DFT results

Task: estimate the r2SCAN+rVV10 result for the band of the Si-H stretch of SiH bonded to three Si (one mode per cell) at the reacting site after the step Si-H* + HfBr4 → Si-HfBr3* + HBr on H-terminated Si(100)-(2×1) (one H per dimer atom) (1.2 nm² cell) (remark: the product may have lower forms).
Answer: harm. freq. 2180 cm-1, 0→1 transition wavenumber (Morse oscillator estimate) 2101 cm-1 and harmonic band position after H → D exchange 1567 cm-1